Simulation summary

| Compound | Symmetry | Case | Method | Remark | Result |
|---|---|---|---|---|---|
| methylated amorphous SiO2 with 2.8 Si-CH3/nm² and 1.4 OH/nm² (model of SiOCH) | - | Si3H8 adsorbed, 10 Pa gas pressure, 1.45 nm² cell | transition-state theory on HSE06-D3(BJ)//r2SCAN+rVV10 | not checked against measurements; one patch of a glass that a learned potential made; the slab may have a lower form | log10 of the equilibrium fractional coverage by the intact molecule, ignoring reactions (250 °C) -6.9 |
| a-InGaZnO4 model prepared by cooling at 3 K/ps | - | Ga atom (with a share of the trapped electrons; neighbours O at 1.89, 1.91 and 1.95 Å; nearest metal Ga at 2.57 Å; 1.49 Å from the defect) at an O vacancy (charge 0; the missing O was bonded to 1 In and 2 Ga; nearest metals Ga at 1.5 Å, Ga at 1.7 Å, In at 2.4 Å, In at 3.2 Å and Ga at 3.6 Å) | LAK on r2SCAN geometries | such values missed their lab check; a learned potential made the glass; the sign means little, as η is near 1 | quadrupole coupling C_Q of ⁷¹Ga -17.6 MHz; field-gradient asymmetry η 0.88 |
| (Zn, O)-codoped zb-AlN (Zn on 2.08% of cation sites, O on 2.08% of anion sites) | - | zero external stress, random alloy modelled by one Al47ZnN47O SQS | r2SCAN+rVV10 | not checked against measurements | lattice constant a 4.368 Å |
| diamond cubic Si | - | substitutional Sc, total magnetic moment 1 μB for q = 0 and 0 μB for q = -1 | HISS | such values missed their lab check | relaxation energy (charge 0, from the geometry of charge -1) 0.26 eV; Huang Rhys factor (charge 0, from the geometry of charge -1) 18; effective phonon energy (charge 0, along the 0/-1 configuration coordinate) 15 meV; relaxation energy (charge -1, from the geometry of charge 0) 0.23 eV; Huang Rhys factor (charge -1, from the geometry of charge 0) 14; effective phonon energy (charge -1, along the 0/-1 configuration coordinate) 17 meV |
| gaseous IrClBr2⁺ | - | quartet, cation of: dibromochloroiridium | PBE0-D3(BJ)//ωB97X-D3(BJ) | a ground state's spin is unsure | electronic energy of the doublet relative to the quartet 0.04 eV |
| excess Y atom in non-crystalline Ta2N | - | starting positions at the largest voids, after relaxation, mean over sites | PBEsol on r2SCAN geometries | not checked against measurements; a learned potential made the glass; the glass settled further at some sites | solution energy (against bulk Y) 0.00 eV |
| gallium zinc oxide (amorphous, 2 Ga per 1 Zn) | - | O atom (neighbours Ga at 1.80 Å (which has 3 O), Ga at 1.87 Å (4 O), Ga at 2.05 Å (5 O); 5.49 Å from the defect) at an O vacancy holding one H (charge 0; as H on metal; the missing O was bonded to 2 Ga and 1 Zn; nearest metals Zn at 1.6 Å, Ga at 1.9 Å, Ga at 2.2 Å, Zn at 3.3 Å and Zn at 3.6 Å) | HSE06 on r2SCAN geometries | a learned potential made the glass; this form is never the stable one in HSE06 | net s spin on the atom (in its PAW sphere) 0.005 electrons; net p spin on the atom (in its PAW sphere) 0.058 electrons |
| gaseous Co(SiH3) | - | name: (silyl)cobalt | ωB97X-D3(BJ) | - | zero-point energy 0.652 eV; lowest harmonic wavenumber 289 cm-1; highest harmonic wavenumber 2206 cm-1 |
| W(110) with 3.5×10¹⁴ cm⁻² F adsorbed on the terrace | - | etch step *WOF + *F → WOF2(g) (the W is an adatom, and takes F from the terrace), cell area 1.13 nm² | RPBE//r2SCAN+rVV10 | not checked against measurements | reaction energy (to the adsorbed products, before desorption) 0.42 eV |
| Ir(111)-(2×2)-O (θ = 1/4, fcc sites) | - | O atom (in C4O4W; bonded to C; O-C 1.15 Å; one of 3 alike) of reacted W(CO)6 (split into C4O4W (on Ir and O) and 2 × CO (on Ir)), 0.98 nm⁻² coverage | RPBE ΔSCF on r2SCAN+rVV10 geometries | its lab check passed, but had no case like this; other products may be lower | core-level O 1s binding energy (from the Fermi level, calibrated to one measured line) 531.72 eV |
| Rh(cod)Cp adsorbed on Rh(111) precovered with 3.8 NH per nm² | - | 1.57 nm² cell, cod: 1,5-cyclooctadiene | r2SCAN+rVV10//rev-vdW-DF2 | the same calculation in rev-vdW-DF2 missed its lab check on clean surfaces; the slab's lower magnetic state isn't used | formation energy (against Rh(cod)Cp(g)) -1.23 eV |
| 3-atom Pd nanocluster on the hydroxylated α-Al2O3(0001) surface carrying 15.3 bridging OH per nm² | - | adsorbed without reacting with the surface | PBEsol | the same calculation in r2SCAN+rVV10 missed its lab check; the flat form isn't level | energy of the heaped or upright form less the flat-lying form -0.34 eV |
| orthorhombic Na2HgPb | Cmcm | structure relaxed with r2SCAN, axes chosen so that a > b > c | HSE06 | - | mean Fermi velocity 5.60 ×10⁵ m/s |
| O vacancy near where Al2O3 meets the (0001) face of 4H-SiC | - | 5.9 Å deep in a-Al2O3 on Si-face 4H-SiC (0001), interface 1, 3 Al neighbours | r2SCAN | one site in one model; a metastable level in HSE06; includes a wider rearrangement of the stack; not converged with the cell's size; a lower structure may be missing; the same calculation in HSE06 missed its lab check | transition level above valence band of 4H-SiC (+2/+1) 1.60 eV |
| cubic Cu | Fm-3m | open step along [11-2] on the (111) surface, one atomic layer in height, derived from (132) without reconstruction, steps separated by terraces of width 5.0 Å | RPBE on rescaled PBEsol geometries | such dipoles came out smaller than the few measured ones | step dipole moment per period (positive if it lowers the work function) 0.233 D |
| wurtzite GaN with Y on 8.33% of the cation sites | - | (0001) film at -1% biaxial strain, one quasi-random Ga44Y4N48 cell | PBEsol | not checked against measurements | static permittivity perpendicular to c (at fixed strain) 10.44; static permittivity along c (at fixed strain) 11.99 |
| gas-phase reaction InCl2(OtBu) → InCl2(OH) + Me2C=CH2 | - | - | transition-state theory on ωB97M(2)//PBE0-D3(BJ) | not checked against measurements | log10 of the high-pressure rate constant in s⁻¹ (200 °C) -11.6; log10 of the high-pressure rate constant in s⁻¹ (300 °C) -7.1; log10 of the high-pressure rate constant in s⁻¹ (400 °C) -3.9 |
| 3C-SiC | F-43m | Gd on C's site, charge +3, Gd relaxed off the site, no free-carrier scattering, 1e20 defects/cm³ | PBEsol (partly with r2SCAN force constants) + T-matrix and Boltzmann transport | the same calculation in r2SCAN missed its lab check on dopants that give free carriers; the defect's scattering is probably a little low; may not be converged in the phonon mesh; from a small supercell, whose images affect the defect strongly | lattice thermal conductivity at 300 K (with only the defect's force-constant change) 175 W/(m K) |
| bond-breaking step that turns adsorbed C2H4 into adsorbed CH2CH plus hydrogen adatom on Al/Ni-terminated NiAl(110) | - | - | harmonic transition-state theory on r2SCAN+rVV10//rev-vdW-DF2 | the same calculation in rev-vdW-DF2 missed its lab check on barriers | log10 of the forward rate constant in s⁻¹ (200 °C) 5.4; log10 of the forward rate constant in s⁻¹ (300 °C) 6.6; log10 of the forward rate constant in s⁻¹ (400 °C) 7.5; log10 of the backward rate constant in s⁻¹ (300 °C, per site at unit coverages) 6.5; log10 of the reaction probability per collision from the gas (300 °C) -4.2 |
| a-In–Ga–Zn–O with cation ratio In:Ga:Zn = 2:1:3 | - | In atom (neighbours O at 2.11, 2.17, 2.18, 2.19, 2.21 and 2.23 Å; nearest metal Zn at 2.88 Å; 3.48 Å from the defect) at an O vacancy holding one H (charge 0; as H on metal; the missing O was bonded to 2 In and 2 Zn; nearest metals Zn at 1.9 Å, In at 2.0 Å, Zn at 2.0 Å, In at 2.5 Å and In at 3.5 Å) | LAK on r2SCAN geometries | not checked against measurements; a learned potential made the glass; it may ionize in a larger cell; the isotropic part lacks core polarization; this form is never the stable one in HSE06 | isotropic ¹¹⁵In hyperfine coupling 48.2 MHz; principal ¹¹⁵In hyperfine value (smallest in size) 46.9 MHz; principal ¹¹⁵In hyperfine value (middle in size) 47.6 MHz; principal ¹¹⁵In hyperfine value (largest in size) 50.0 MHz |
| a-In–Ga–Zn–O with cation ratio In:Ga:Zn = 3:1:1 | - | O atom (bonded to 2 In and 1 Ga at 1.80 to 2.12 Å), melt-quench model no. 1, without defects | r2SCAN with semicore states | such values missed their lab check; a learned potential made the glass | quadrupole coupling C_Q of ¹⁷O 5.31 MHz |
| decomposition of adsorbed cyclic CH(O)CHCHCHCH to adsorbed cyclopentadienyl and adsorbed atomic oxygen on the (10-15) surface of ruthenium | - | - | RPBE//rev-vdW-DF2 | - | activation barrier from the adsorbed reactant 0.41 eV |
| zinc blende GaP | - | phosphorus–gallium divacancy, lowest-energy configuration for each charge state | HSE06 | it may have changed its form; not checked against measurements | change in formation energy at -2% biaxial strain in the (001) plane in the most favourable orientation (charge +1, Fermi level at the valence band top) -44 meV |
| In-substituted anatase TiO2 with 2 In on the Ti sublattice and 1 vacancy on the O sublattice per 8 f.u. | - | most stable configuration found, fully relaxed cell, P1 symmetry, ideal anatase axes with a ≤ b | LDA | the same calculation in PBEsol on the r2SCAN+rVV10 structure missed its lab check; the anatase cell is probably only metastable; the anatase cell is partly reconstructed | optical permittivity along a 5.43; optical permittivity along b 5.33; optical permittivity along c 5.52 |
| polar Pca2₁ HfO2 with cation-site fractions of 6.25% Sc and 6.25% Ta | - | mechanically free, single SQS configuration Hf28Sc2Ta2O64, uniform polarization flip, spacer layers turn polar and polar layers turn into spacers | r2SCAN+rVV10 | - | volume per cation site (at the transition state) 34.92 Å³; calculated band gap (at the transition state) 4.69 eV |
| β-Si3N4(0001) surface terminated with 6.0 OH nm⁻² and 6.0 NH nm⁻² | - | reaction O-[C3H9Si]* + MoCl5 → O-MoCl4* + [C3H9Si]Cl at a full inhibitor layer of (dimethylamino)trimethylsilane (bound by SiMe3(NMe2) + H* → SiC3H9* + C2H7N; 2.0 per nm²), 10 Pa gas pressure, 1.50 nm² cell | transition-state theory on HSE06-D3(BJ)//r2SCAN+rVV10 | not checked against measurements; from a constrained structure, not a true saddle; its electronic state is in doubt; the separated products may be too high; the slab has a lower form; with estimated vibrations | log10 of the net rate per site in s⁻¹, ignoring competing reactions (250 °C) -20.7; log10 of the net rate per site in s⁻¹, ignoring competing reactions (400 °C) -16.2; log10 of the net rate per site in s⁻¹, ignoring competing reactions (550 °C) -13.3 |
| the reaction CH3NC(CH3)NCH* + O* → CH3NC(CH3)NC* + OH* on Ni(111) | - | - | RPBE//rev-vdW-DF2 | not checked against measurements | reaction energy (each species adsorbed separately) -0.35 eV |
| interstitial H near the interface of HfO2 on In-terminated InP(001) | - | 1.5 Å into the InP from interface 2, the lower cation-terminated (001) face of InP against HfO2, bonded to 1 P at charge +1, bonded to 1 P at charge -1 | TASK | one site in one model; a metastable level in HSE06; a charge may be bound only by the small cell; the same calculation in HSE06 missed its lab check | transition level above valence band of InP (0/-1) 1.50 eV |
| gas-phase dissociative electron attachment e⁻ + AlCl(OiPr) → AlCl⁻ + OiPr | - | - | r2SCAN-D4//ωB97X-D3(BJ) | not checked against measurements | thermochemical threshold energy at 0 K 2.69 eV |
| gas-phase reaction Zn(NEt2)2 + H2S → Zn(NEt2)(SH) + HNEt2 | - | - | transition-state theory on CCSD(T)//PBE0-D3(BJ) | not checked against measurements; the reactants first form a complex; the barrier from the reactants' complex may be much higher | log10 of the rate per molecule in s⁻¹ under 100 Pa of the co-reactant (200 °C) 2.7; log10 of the rate per molecule in s⁻¹ under 100 Pa of the co-reactant (300 °C) 2.6; log10 of the rate per molecule in s⁻¹ under 100 Pa of the co-reactant (400 °C) 2.6 |
| formation of HCl and SiFCl(OH)2 from HF and SiCl2(OH)2 in aqueous solution | - | in pure water, 1 M undissociated molecules, continuum solvation only | DLPNO-CCSD(T)/CBS//B3LYP-D4 plus ωB97M-V/SMD solvation | checked against only a few measurements; the continuum hydrates HF too weakly | Gibbs energy of reaction at 25 °C -45.1 kJ/mol |
| gallium zinc oxide (amorphous, 1 Ga per 1 Zn) | - | O atom (bonded to 2 Ga and 1 Zn; 3.69 Å from the defect) at interstitial H (charge -1; as H on metal; nearest metals Zn at 1.6 Å, Ga at 2.2 Å, Ga at 2.4 Å, Ga at 2.9 Å and Ga at 3.0 Å) | LAK on r2SCAN geometries | such values missed their lab check; a learned potential made the glass; usually not the lowest form at this charge | quadrupole coupling C_Q of ¹⁷O 4.70 MHz |